First-principles data

crystal; space group; theory; result
AuI (aurous iodide); P4₂/ncm; HSE06, with r2SCAN's spin-orbit correction; theoretical photodiode band gap 1.99 eV
CdSiAsP(0 1 3) surface; I2₁2₁2₁; r²SCAN; surface formation energy 0.76 J m⁻²